Simulation summary

formula  space group  case  method  remark  result
HfVBr6  P-31m  -  MS0  -  maximum atom-resolved spin moment 2.546 μB
FeSeS  P213  (001) surface, 8.3 Å film  hybrid DFT (HSE06)  -  electron affinity χ 3.42 eV
Na$_{2}$BeGeAs$_{2}$  #156  neutral interstitial germanium (Ge$_\text{i}$), 54-site supercell  DFT (r2SCAN)  -  largest atomic shift in the host crystal 0.349 Å
Sc$_{3}$Pd$_{2}$Cu  #123  (110) surface, 4.6 Å slab  SevenNet-l3i5 (machine-learned potential)  -  specific surface energy 0.81 J m⁻²
ordered SrMg$_{0.25}$Zn$_{0.75}$  #25  calcium-on-strontium substitution (Ca$_\text{Sr}$) (next to 7 Zn), substituted fraction x = 1/16  DFT (PBEsol)  -  density of electronic states g(E) within roughly 0.4 eV on either side of the Fermi level 0.907 states/eV per atom
Ti2Cr2C3N  R-3m  (11-20) surface, 4.4 Å film  hybrid DFT (HSE06)  -  work function Φ 4.22 eV
Hf$_{5}$NbRu$_{6}$  #71  -  r2SCAN+SOC  doubtful: it includes the strain energy of another functional's geometry  E$_{f}$ -0.76 eV/atom
FeRh$_{3}$Al$_{2}$  #123  (101) surface, 11.2 Å slab  MACE-MPA-0 (machine-learned potential)  -  specific surface energy 2.38 J m⁻²
CoNiPt$_{2}$  #2  -  EAM (force field)  -  speed of sound (shear waves, polycrystal) 1.871 km s⁻¹; θ$_{D}$^el 269.2 K
ZrZn2Sb  I-4m2  (100) surface, 4.0 Å film  DFT (PBEsol)  -  specific surface energy 1.29 J m⁻²
Bi$_{2}$SbGaTe$_{6}$  #6  -  r2SCAN+rVV10+SOC  -  calculated band gap 0.00 eV
MgRuGa  #38  (100) surface, 10.5 Å slab  DFT (PBEsol)  -  work function Φ 4.26 eV
CaRhBi  #62  (100) surface, 7.3 Å slab  PET-OMat-S (machine-learned potential)  -  specific surface energy 0.60 J m⁻²
Ni2Pd2Cu  Cmcm  -  DFT (PBEsol)  -  mean atomic volume 12.4 Å³ per atom
SbSeO  -  lead-on-antimony substitution (Pb$_\text{Sb}$) in a sheet, substituted fraction x = 1/10  DFT (LDA)  doubtful: it includes the strain energy of another functional's geometry  ΔE$_{sub}$ -0.06 eV
MnSb$_{4}$Se$_{7}$  #12  neutral antimony vacancy defect (v$_\text{Sb}$) (7-fold site), 36-site supercell  DFT (PBEsol)  not the ground state  net spin magnetization integrated over the cell 12 μB; maximum atom-resolved spin moment 3.885 μB
Ba2PoMnO6  Fm-3m  (110) surface, 8.7 Å film  DFT (r2SCAN)  not the ground state  magnetization M 0.30 μ_B/atom
MnCo$_{3}$Ga$_{2}$  #164  neutral antisite gallium on the manganese sublattice (Ga$_\text{Mn}$), 36-site supercell  DFT (PBEsol)  -  density of electronic states g(E) within roughly 0.4 eV on either side of the Fermi level 0.630 states/eV per atom; spin polarisation in the vicinity of the Fermi level 36.76 %; net spin magnetization integrated over the cell 22.4 μB; maximum atom-resolved spin moment 2.870 μB
MnSn$_{2}$O$_{2}$Cl$_{2}$  -  sulfur-on-chlorine substitution (S$_\text{Cl}$) in a sheet, substituted fraction x = 1/10  r2SCAN+rVV10  not the ground state  calculated maximum gap around the Fermi energy 1.548 eV; calculated ε(lowest unoccupied) − ε(highest occupied) 0.000 eV
Cu4InSn2Bi  Pmm2  -  SG4  -  E$_{f}$ -0.03 eV/atom
RbNaTlBi  -  (11-20) film, about 11 Å thick (on the ordered crystal's own axes)  TM  -  ionization energy 2.94 eV
V$_{3}$C  #62  (010) surface, 13.1 Å slab  r2SCAN+rVV10  -  density of electronic states g(E) within roughly 0.2 eV on either side of the Fermi level 0.837 states/eV per atom
Pt$_{5}$PbP  #123  -  DFT (r2SCAN)  -  calculated band gap 0.00 eV
InGa2As2Sb  I-4m2  (100) surface, 4.2 Å film  HSE12  doubtful: it includes the strain energy of another functional's geometry  specific surface energy 0.46 J m⁻²
Fe$_{8}$Pt$_{7}$Sb  #69  close dopant pair  DFT (PBEsol)  -  density of electronic states g(E) within roughly 0.4 eV on either side of the Fermi level 0.779 states/eV per atom; spin polarisation in the vicinity of the Fermi level -44.55 %; net spin magnetization integrated over the cell 49.33 μB; maximum atom-resolved spin moment 2.886 μB; energy change ΔE on forming the pair from isolated defects 0.458 eV
Sr2TaTiNi2As4  C222  -  DFT (r2SCAN)  -  D$_{calc}$ 6.645 g/cm³; average nearest-neighbor distance 2.645 Å; cell length a 5.605 Å; lattice parameter b 13.07 Å; c lattice constant 5.601 Å; avg. distance from Ta to its 8 NNs 2.646 Å
Hg$_{2}$ZnSTe$_{2}$  #156  (11$\bar{2}$0) surface, 6.5 Å slab  HSEsol  -  ionization energy 5.81 eV
Mg$_{3}$La$_{3}$PdIn$_{2}$  #189  (10$\bar{1}$0) surface, 6.6 Å slab  BEEF-vdW  doubtful: it includes the strain energy of another functional's geometry  specific surface energy 1.00 J m⁻²
ScPt$_{2}$In  #225  (110) surface, 9.2 Å slab  BLYP  -  work function Φ 3.46 eV
Ba$_{3}$AuAg$_{3}$  -  (100)-oriented slab, with a thickness of about 11 Å, orientation given in the ordered crystal's own axes  HISS+SOC  doubtful: this k-mesh is coarse for a metal  work function Φ 2.51 eV
TaV$_{2}$Ru  #216  (110) surface, 4.3 Å slab  DFT (LDA)  doubtful: it includes the strain energy of another functional's geometry  specific surface energy 3.06 J m⁻²
InBNP  #8  (010) surface, 6.0 Å slab  DFT (PBEsol)  -  ionization energy 4.92 eV